{"compound": "clean Si(001)-2×1, strained by +3.0% in its plane", "system": "reaction C (second layer) + Si (top layer) → C (top layer) + Si (second layer) (direct exchange between the top two layers; the two bonded atoms swap places directly, with no adatom or vacancy to help), 2.51 nm² cell", "method": "r2SCAN+rVV10", "remark": "a bare dimer is flat rather than buckled in some state; on this stretched face a flat dimer may be lower; the surface rearranged as it relaxed", "zero-point correction to the reaction energy [eV]": 0.04}
{"compound": "Si(111), with one H on each top Si atom", "system": "etch step (*Si)SiH2Cl → *SiCl + SiH2(g) (SiH2 leaving), 1.15 nm² cell", "method": "r2SCAN+rVV10", "zero-point correction to the reaction energy (to the separated products) [eV]": -0.17}
{"compound": "fluorinated (0001)-oriented alpha-phase Al₂O₃, fluorine areal density 15.3×10¹⁴ cm⁻²", "system": "ligand transfer F* + BCl3 → Cl* + BFCl2, which hands Cl to a top Al atom (originally bonded to 3 O and 3 F; already with 1 Cl in place of as many F), simulation cell with a 1.37 nm² cross-section parallel to the surface", "method": "r2SCAN+rVV10", "remark": "a surface atom is also pulled from its site; the product has a lower form", "zero-point correction to the reaction energy (from the separated reactants to the separated products) [eV]": 0.01}
{"compound": "otherwise hydrogen-covered silicon (001)-(2×1) surface", "system": "reaction GeCl2(g) → GeCl2* (addition to dangling bonds; the Ge atom bridges the two sites) at the two atoms of one dimer (bare Ge and bare Ge), cell cross-section 2.36 nm² parallel to the surface", "method": "r2SCAN+rVV10", "zero-point correction to the reaction energy (from the separated reactants to the product) [eV]": 0.04}
{"compound": "amorphous Si₃N₄ slab bearing 4.3 NH₂ and 4.3 NH per square nanometer of surface", "system": "etch step (*N)3Si(NH2) + HF(g) + HF(g) → (*N)2SiF(NH2) + *NH + HF(g) (HF breaking the Si-N back bond, with a second HF as the proton's relay), scission of the 1.77 Å bond at the Si with starting Si-N bonds of 1.72, 1.75, 1.77 and 1.77 Å, in-plane cell area 1.16 nm²", "method": "r2SCAN+rVV10", "remark": "its edge-sharing tetrahedra may be unusually reactive; one patch of a glass that a learned potential made; one site of one small amorphous model; the surface is metastable, as it has a lower form", "zero-point correction to the reaction energy (from the separated reactants to the separated products) [eV]": 0.13}
{"compound": "Mo(110) whose terrace holds 5.4 Cl atoms per nm²", "system": "etch step *MoCl3 + *Cl → MoCl4(g) (the Mo is an adatom, and takes Cl from the terrace), simulation cell with a 1.12 nm² cross-section parallel to the surface", "method": "r2SCAN+rVV10", "remark": "the open-shell product is less sure", "zero-point correction to the reaction energy (to the separated products) [eV]": -0.03}
{"compound": "non-crystalline InGaZnO₄ with 6.9 surface OH per nm²", "system": "reaction O-H* + O-Hf(NEtMe)3* → (O)2Hf(NEtMe)2* + HNEtMe (later ligand exchange; following O-H* + Hf(NEtMe)4 → O-Hf(NEtMe)3* + HNEtMe; the grafted Hf is bonded to two O of the surface), cell cross-section 1.16 nm² parallel to the surface", "method": "r2SCAN+rVV10", "remark": "may be largely strain; one patch of a glass that a learned potential made; other bonds change too", "zero-point correction to the reaction energy (to the separated products) [eV]": 0.07}
{"compound": "adsorbate-free monoclinic HfO₂(1̄11)", "system": "reaction MoF6 → MoF5* + F* (dissociative adsorption), cell cross-section 1.31 nm² parallel to the surface", "method": "r2SCAN+rVV10", "remark": "a further reaction gives a lower product", "zero-point correction to the reaction energy (from the separated reactants to the product) [eV]": 0.03}
{"compound": "wurtzite-type ZnO(101̄0), clean surface", "system": "ligand transfer O* + PCl3 → O-PCl2* + Cl*, which hands Cl to a top Zn atom (originally bonded to 3 O), simulation cell with a 1.34 nm² cross-section parallel to the surface", "method": "r2SCAN+rVV10", "zero-point correction to the reaction energy (from the separated reactants to the product) [eV]": 0.02}
{"compound": "clean Si(001)-2×1 with −3.0% in-plane biaxial strain", "system": "reaction Al (second layer) + Si (top layer) → Al (top layer) + Si (second layer) (direct exchange between the top two layers; the two bonded atoms swap places directly, with no adatom or vacancy to help), cell cross-section 2.22 nm² parallel to the surface", "method": "r2SCAN+rVV10", "remark": "the reference surface relaxed to a lower form", "zero-point correction to the reaction energy [eV]": 0.00}
{"compound": "Si₂N₂O (amorphous)", "system": "reaction Si-N + HBr → Si-Br + H-N of one molecule with one Si-N bond, a single 1.78 Å bond taken as typical, Si under attack has 1 Si–O and 3 Si–N bonds, leaving N bridges 3 Si with angles of 123° and 123° to the attacked bond", "method": "r2SCAN+rVV10", "remark": "a learned potential made the glass; the molecule splits at another bond first; the attacked bond doesn't fully break", "zero-point correction to the reaction energy (from the free gas and the empty glass) [eV]": 0.18}
{"compound": "Ta(110) whose terrace holds 3.3 Cl atoms per nm²", "system": "etch step *TaO + *Cl → TaOCl(g) (the Ta is an adatom, and takes Cl from the terrace), simulation cell with a 1.23 nm² cross-section parallel to the surface", "method": "r2SCAN+rVV10", "remark": "the open-shell product is less sure", "zero-point correction to the reaction energy (to the separated products) [eV]": -0.04}
{"compound": "Cu(100) whose terrace holds 1.0 Cl atoms per nm²", "system": "etch step *CuCl + *Cl → CuCl2(g) (the Cu is an adatom, and takes Cl from the terrace), simulation cell with a 1.01 nm² cross-section parallel to the surface", "method": "r2SCAN+rVV10", "remark": "the open-shell product is less sure", "zero-point correction to the reaction energy (to the separated products) [eV]": -0.01}
{"compound": "fluorinated In₂O₃(111) surface of the bixbyite phase at a F coverage of 10.1 nm⁻²", "system": "etch step *InF4 + *O + HF(g) + HF(g) → *InF4-F + *O-H + HF(g) (HF splitting its H-F bond over InF4 and O, with a second HF as the proton's relay), simulation cell with a 1.78 nm² cross-section parallel to the surface", "method": "r2SCAN+rVV10", "remark": "the surface has many forms, and lower ones may exist", "zero-point correction to the reaction energy (from the separated reactants to the separated products) [eV]": 0.10}
{"compound": "single-silanol-terminated (101) surface of α-cristobalite SiO₂ with a hydroxyl density of 4.9 nm⁻²", "system": "etch step (*O)Si(CH3)3 + HF(g) + NH3(g) → *OH + NH3(g) + SiF(CH3)3(g) (HF breaking the last Si-O back bond, with NH3 as the proton's relay), computational cell spanning 1.63 nm² in the surface plane", "method": "r2SCAN+rVV10", "remark": "other bonds change too", "zero-point correction to the reaction energy (from the separated reactants to the separated products) [eV]": 0.08}
{"compound": "(010) surface of fluorinated β-Ga₂O₃, 11.6 F atoms/nm²", "system": "ligand transfer F* + Ga(CH3)3 → CH3* + GaF(CH3)2, which hands CH3 to a top Ga atom (originally bonded to 3 F and 2 O), simulation cell with a 1.37 nm² cross-section parallel to the surface", "method": "r2SCAN+rVV10", "remark": "the product has a lower form; the surface is metastable, as it has a lower form", "zero-point correction to the reaction energy (from the separated reactants to the separated products) [eV]": 0.02}